Computed values

Within DFT (PBEsol), lutetium(III) selenide in C2/c is found to have a relative energy vs. the R-3c polymorph of -17.49 meV atom⁻¹. tellurium trioxide in Pnna was studied in DFT (LDA) (remark: doubtful: it includes the strain energy of another functional's geometry), where its relative energy vs. the R-3c polymorph equals 51.82 meV atom⁻¹.